First-principles data

Task: estimate the DFT-LDA result for OsOI2 (Immm).
Answer: density of states within about 0.2 eV of the Fermi energy 0.387 states/eV per atom and Fermi-surface average of vF 5.766 10⁵ m/s

Q: What does r2SCAN+D3(BJ)-ATM give for SnGeSiO6 (P312, No. 149) (remark: doubtful)?
A: The harmonic average of the effective mass of holes over crystal directions is 2.985 m0.